Calculated properties

| Crystal | Space group | System | Theory | Result |
|---|---|---|---|---|
| orthorhombic AuGa intermetallic | Pnma | Zn_Ga, on 1 of 16 sublattice sites | r2SCAN+rVV10 | near-Fermi-level density of states (DOS, window half-width ≈ 0.4 eV) 0.247 states/eV per atom |
| orthorhombic Ni3Cu intermetallic | Imm2 | (1 0 0)-oriented surface, 6.1-Å-thick slab | PET-OMat-S (machine-learned potential) | E_surf 2.2 J m⁻² |